{"compound": "TiCrO4", "space_group": "Pmn21", "system": "(100) surface, 5.8 Å film", "method": "r²SCAN", "largest atomic spin magnetic moment [Bohr magnetons]": 2.165}
{"compound": "HfZrO4", "space_group": "P-4m2", "system": "neutral Hf vacancy, 24-atom cell", "method": "PBEsol", "remark": "doubtful", "largest atomic spin magnetic moment [Bohr magnetons]": 0.617}
{"compound": "spinel zinc manganite", "method": "PBE+U", "remark": "not the ground state", "largest atomic spin magnetic moment [Bohr magnetons]": 3.851}
{"compound": "CrSBr", "space_group": "Pmmn", "system": "sheet, 1 layer", "method": "rev-vdW-DF2", "largest atomic spin magnetic moment [Bohr magnetons]": 2.884}
{"compound": "Li₃Co₂VO₆", "space_group": "C2/m, monoclinic", "method": "PBEsol", "largest atomic spin magnetic moment [Bohr magnetons]": 1.499}
{"compound": "Ag₂InGaTe₄", "space_group": "I4̄, tetragonal", "system": "tin-on-gallium substitution, substitution level 1/4", "method": "HSEsol", "largest atomic spin magnetic moment [Bohr magnetons]": 0.110}
{"compound": "(100)-oriented FeAlF₅ surface", "space_group": "Immm, orthorhombic", "system": "film 5.4 angstroms in thickness", "method": "PBEsol", "largest atomic spin magnetic moment [Bohr magnetons]": 3.645}
{"compound": "La₂FeAlO₆", "space_group": "R3̄, rhombohedral", "system": "neutral missing aluminum atom, 40-atom host supercell", "method": "PBE", "remark": "not the ground state; doubtful", "largest atomic spin magnetic moment [Bohr magnetons]": 3.804}
{"compound": "RbKRhF₆", "space_group": "F4̄3m, cubic", "method": "PBE", "largest atomic spin magnetic moment [Bohr magnetons]": 0.633}
{"compound": "(0001)-oriented EuCd₂As₂ surface", "space_group": "P3̄m1, trigonal", "system": "film 14.5 angstroms in thickness", "method": "PBE", "largest atomic spin magnetic moment [Bohr magnetons]": 6.603}
{"compound": "iron oxychloride", "space_group": "Pmmn, orthorhombic", "system": "sheet, 3 monolayers", "method": "r²SCAN", "remark": "not the ground state", "largest atomic spin magnetic moment [Bohr magnetons]": 3.816}
{"compound": "chromium silicon telluride", "system": "iron-on-chromium substitution in a sheet, substitution level 1/6", "method": "r²SCAN", "largest atomic spin magnetic moment [Bohr magnetons]": 3.323}
{"compound": "cubic strontium chromite", "method": "vdW-DF2", "largest atomic spin magnetic moment [Bohr magnetons]": 1.630, "measured": "SrCrO3 (tetragonal perovskite, P4/mmm): ordered moment = 0.8 μB (for Cr, minority tetragonal phase)"}
{"compound": "(001)-oriented CoIr₂ surface", "space_group": "C2/c, monoclinic", "system": "film 4.3 angstroms in thickness", "method": "r²SCAN", "remark": "doubtful", "largest atomic spin magnetic moment [Bohr magnetons]": 2.078}
{"compound": "Zn₂HfGeO₆", "space_group": "R3, rhombohedral", "system": "niobium-on-germanium substitution, substitution level 1/4", "method": "PBEsol", "remark": "doubtful", "largest atomic spin magnetic moment [Bohr magnetons]": 0.616}
{"compound": "Li4SbVO6", "space_group": "C2", "method": "PBE", "largest atomic spin magnetic moment [Bohr magnetons]": 1.748}